First-principles data

- GeSi3 (P-4m2, #115), fluorine substitutional on germanium, chemically ordered alloy: HSE closest fluorine–silicon distance, charge state +1 1.72 Å, off-center distance of the F dopant, charge state +1 1.17 Å, closest fluorine–silicon distance, charge state 0 1.65 Å, off-center distance of the F dopant, charge state 0 1.12 Å, closest fluorine–silicon distance, charge state -1 1.64 Å, off-center distance of the F dopant, charge state -1 1.10 Å
- ZrSiO4 (I41/amd), F on O's site: r²SCAN closest fluorine–silicon distance, charge state 0 1.66 Å, off-center distance of the F dopant, charge state 0 0.16 Å
- Si2ON2 (Cmc21), F on O's site: HSE (remark: this charge state isn't settled) closest fluorine–silicon distance, charge state -2 1.78 Å, off-center distance of the F dopant, charge state -2 1.57 Å